Crystal  Symmetry  System  Method  Remark  Isotropic hyperfine parameter a for ¹⁷O [MHz]  A<sub>dip</sub>(¹⁷O) (A∥ = A<sub>iso</sub> + 2A_dip) [MHz]
β-Ga2O3  C2/m  Zn on Ga's site, charge +1, spin 1, on the Ga site with 4 O at a mean 1.84 Å, about Cs symmetry, nucleus: O with 2 Ga at 1.91 to 2.04 Å and 1 Zn at 2.01 Å, with the most spin, mean of 2 alike  r²SCAN on HSE06 geometries  in a test radical the isotropic part was over 25% off the all-electron value  -49.0  -49.2
rutile GeO2  P42/mnm  vacancy of O, charge +1, spin 1/2, about C2v symmetry, nucleus: O with 3 Ge at 1.85 to 1.95 Å, 3.35 Å from the atom with the most spin, mean of 4 alike  r²SCAN on HSE06 geometries  this charge is never the stable one; in a test radical the isotropic part was over 25% off the all-electron value  -13.7  -2.57